At the HSE06 level, VCl2I (Cmcm) shows a magnetic moment of 0.5 μB/atom.

At the vdW-DF2 level, a (100) slab of calcium nickel oxide CaNiO3 (I4/mcm) (5.0 Å thick film) shows a magnetic moment of 0.0 μB/atom.

According to HSE06, RbTlLiMnH6 (P3m1) has a magnetic moment of 0.2 μB/atom.

At the r2SCAN level, a (11-20) slab of gold cobalt oxide AuCoO2 (R-3m) (10.0 Å thick film) shows a magnetic moment of 0.3 μB/atom.

At the optPBE-vdW level, the Mn-Ni-Ga compound MnNi6Ga (P4/mmm) shows a magnetic moment of 0.6 μB/atom.

According to vdW-DF2, Fe7Co2 (P-3m1) has a magnetic moment of 2.4 μB/atom.

At the HSE06 level, the (001) surface of Fe4Pd4Ni (I4/mmm) (3.6 Å film) shows a magnetic moment of 1.8 μB/atom.

According to HSE06, the (11-20) surface of Cs2NaFeH6 (P-3m1) (6.2 Å film) has a magnetic moment of 0.1 μB/atom.